DFT results

When the (210) facet of SnPb₃Te₄ (Pm3̄m) (terminated by PbSnTe₂ over Pb₂Te₂, from the bulk band edges) is calculated with r2SCAN+rVV10, the valence band maximum below the vacuum level is 4.02 eV.